Simulation summary

When an In atom (bonded to 6 O; to 5 O without the defect; 2.78 Å from the defect) at interstitial H (charge -1; as a hydroxyl; nearest metals Ga at 2.5 Å, In at 2.6 Å, In at 2.8 Å, In at 2.8 Å and In at 3.1 Å) in amorphous InGaZnO4 with a low mass density of 5.24 g cm⁻³ is calculated with DFT-r2SCAN (remark: not checked against measurements; a learned potential made the glass; metals trap two of the electrons, and in HSE06 such forms are almost never as stable as charge +1; without the cell's charged background, about 0.2 eV higher per unit of positive charge; with the core hole its sign may differ), the initial-state In 1s core-level shift (CLS) from the mean In binding energy in the defect-free film is -0.35 eV and the initial-state In 1s core-level binding energy shift relative to the same atom in the defect-free structure is 0.16 eV.